U2Co3Si (P63/mmc): theory against experiment

### Lattice constant c
| source | value | notes |
|---|---|---|
| PBEsol | 7.436 Å | calculated |
| measured | 7.585 Å | MgZn2 type |

### Lattice constant a
| source | value | notes |
|---|---|---|
| PBEsol | 5.037 Å | calculated |
| measured | 5.139 Å | MgZn2 type |